A neutral Sn-on-Ge antisite (next to 3 Ge and 1 Sn) in Sn2Ge3 [I41] (30-atom cell) was studied in r2SCAN, where its mean outward shift of the defect site's first shell of neighbours equals 0.135 Å and its largest shift of a host atom equals 0.139 Å.

Within r²SCAN+SOC, a neutral Na-on-Ag antisite defect in Ag<sub>2</sub>Na<sub>4</sub>PSb [#38] (32-atom host supercell, chemical potentials taken from the elemental phases) (remark: doubtful: it includes the strain energy of another functional's geometry) is found to have a formation energy of 0.27 eV.

Within r²SCAN+SOC, Mg3Au4Sn [Im-3m] is found to have a density of states within about 0.4 eV of the Fermi level of 0.267 states/eV per atom.

Al<sub>2</sub>WNb<sub>3</sub>C<sub>2</sub> [#156] was studied in r2SCAN, where its density of states within about 0.4 eV of the Fermi level equals 0.356 states/eV per atom.